Computed values

Within r²SCAN+rVV10, the reaction C4H11N* → C4H8 + H2N* + H* at a full inhibitor layer of butylamine (bound by BuNH2 → C4H11N*; 1.7 per nm²) on amorphous Si3N4 with 4.3 NH2 and 4.3 NH per nm² (1.16 nm² cell) (remark: this method missed its lab check on layers' densities and losses; its edge-sharing tetrahedra may be unusually reactive; one patch of a glass that a learned potential made; other bonds change too; the initial surface has a lower form; the slab has a lower form) is found to have an activation barrier of 1.23 eV, a reaction energy to the adsorbed products of -0.57 eV and a reaction energy with products at infinite separation of -0.09 eV.

BH2N(C(CH3)(NCH3))(CH3)* → Me-amd* + BH2* on the Ru(0001) surface (Me-amd: N,N'-dimethylacetamidinate) was studied in optB88-vdW//rev-vdW-DF2 (remark: not checked against measurements), where its reaction energy with each species adsorbed separately equals 0.55 eV.

Within DFT (r2SCAN), an O atom (bonded to 1 In and 2 Ga; 3.12 Å from the defect) at interstitial H (charge -1; as H on metal; nearest metals Ga at 1.5 Å, In at 1.9 Å, In at 3.1 Å, Ga at 3.2 Å and Ga at 3.2 Å) in In-Ga-O in the amorphous phase (In:Ga at. ratio 1:1) (remark: not checked against measurements; a learned potential made the glass; usually not the lowest form at this charge; without the cell's charged background, about 0.2 eV higher per unit of positive charge; with the core hole its sign may differ) is found to have an O 1s binding energy shift without final-state effects, relative to the O average in the defect-free film of 0.50 eV and an O 1s BE shift (initial state only, same atom, defective minus pristine) of 0.08 eV.

An O atom (neighbours Ga at 1.86 Å (which has 4 O), Zn at 1.99 Å (4 O), Zn at 2.00 Å (4 O), Zn at 2.09 Å (4 O)) in Ga-Zn-O in the amorphous phase (Ga:Zn at. ratio 2:1) (quenched, defect-free, sample ID 1) was studied in DFT (r2SCAN) (remark: not checked against measurements; a learned potential made the glass), where its O 1s binding energy shift without final-state effects, relative to the O average in the defect-free film equals 0.16 eV.

The etch step *Hf + *OH + HBr(g) → *Hf-Br + H2O(g) (HBr turning OH into H2O; once the site has reacted with 1 HBr) on m-HfO2(-111), clean surface (surface unit cell of 1.31 nm²) was studied in HSE06-D3(BJ)//r²SCAN+rVV10 (remark: not checked against measurements; other bonds change too), where its net reaction energy including product desorption, relative to the separated reactants equals -0.36 eV and its desorption energy of the gaseous reaction product equals 0.63 eV.

a pair of neutral H and In atoms in vacuum (lowest-lying state found, classical elastic scattering, repulsive part of the interaction, vs. relative kinetic energy) was studied in scalar-relativistic PBE0 (remark: not checked against measurements), where its momentum transfer cross-section σmt at a collision energy of 100 eV equals 1.11 Å², its momentum transfer cross-section σmt at a collision energy of 300 eV equals 0.531 Å², its momentum transfer cross-section σmt at a collision energy of 1000 eV equals 0.196 Å² and its momentum transfer cross-section σmt at a collision energy of 3000 eV equals 0.0627 Å².

Within LAK on r²SCAN geometries, an In atom (bonded to 5 O; 3.72 Å from the defect) at an O vacancy holding two H (charge 0; as two H on metals; the missing O was bonded to 2 In, 1 Ga and 1 Zn; nearest metals Zn at 1.9 Å, Ga at 2.1 Å, In at 2.5 Å, In at 3.1 Å and In at 3.6 Å) in amorphous indium gallium zinc oxide with an atomic ratio of In:Ga:Zn = 3:2:1 (remark: such values missed their lab check, which had only other elements; a learned potential made the glass; the sign means little, as η is near 1) is found to have an indium-115 quadrupolar coupling C_Q of 240 MHz.

Within DFT (r2SCAN), 3C-SiC (F-43m) containing 1.5×10²¹ cm⁻³ of substitutional P_Si (3.12% of the Si sublattice) (regularly spaced neutral dopants, constrained to the pristine r2SCAN cell, no SO coupling) (remark: not checked against measurements) is found to have a change in VBM energy due to doping, with the host atom cores as reference of -0.053 eV, a fraction of spectral weight preserved at the valence band edge of 99 %, a fraction of the valence band edge state on phosphorus of 0.8 %, a host-core-aligned shift of the conduction band minimum (CBM) with doping of -0.061 eV, a fraction of spectral weight preserved at the conduction band edge of 99 % and a P character at the bottom of the conduction band of 4.4 %.